DFT results

Task: estimate the rev-vdW-DF2 result for AlH₂(CH₂CHCH₂) adsorbed on the Al/Ir-terminated IrAl(110) surface (remark: a bond is so stretched that an adsorbate may be little more than its pieces).
Answer: shortest bond from adsorbate Al to surface Ir 2.45 Å, shortest bond from adsorbate Al to surface Al 2.81 Å, shortest bond from adsorbate H to surface Ir 1.64 Å, Al-C bond length within the adsorbate 1.97 Å and longest C-C bond length within the adsorbate 1.49 Å

Task: estimate the rev-vdW-DF2 result for AlHCl on the (111) surface of iridium (remark: a bond is so stretched that an adsorbate may be little more than its pieces).
Answer: shortest bond from adsorbate Al to surface Ir 2.47 Å, shortest bond from adsorbate H to surface Ir 1.62 Å and Al-Cl bond length within the adsorbate 2.09 Å